Computed values

formula & symmetry & case & theory & remark & valence band maximum below the vacuum level [eV] \\
\hline
trigonal SrCu$_{2}$Se$_{2}$ & P$\bar{3}$m1, trigonal & (11$\bar{2}$0)-oriented surface, 4.1 Å thick film & HSE06 & - & 4.41 \\
monoclinic Ba$_{2}$GeO$_{2}$S$_{2}$ & P2$_{1}$/m, monoclinic & (010)-oriented surface, 6.1 Å thick film & r2SCAN+D3(BJ) & - & 5.59 \\
gamma-InSe & R3m & sheet, 2 layers & LDA & - & 5.76 \\
trigonal ordered Hg$_{0.5}$Zn$_{0.5}$Se$_{0.25}$Te$_{0.75}$ & P3m1, trigonal & (11$\bar{2}$0)-oriented surface, 8.7 Å thick film & r2SCAN & - & 5.53 \\
monoclinic InGaTe$_{3}$ & P2$_{1}$/c, monoclinic & (001)-oriented surface, 22.1 Å thick film & r2SCAN+rVV10 & - & 5.28 \\
monoclinic ordered Rb$_{0.2}$Na$_{0.8}$I & C2/m, monoclinic & (010)-oriented surface, 6.9 Å thick film & HSE03 & - & 5.80 \\
W2S3Se & Pc & sheet, 2 layers & PBEsol & doubtful & 4.87 \\
monoclinic ordered Hf$_{0.75}$Zr$_{0.25}$S$_{0.5}$Se$_{1.5}$ & Pm, monoclinic & sheet, 2-layer & r2SCAN+D3(BJ) & - & 6.02 \\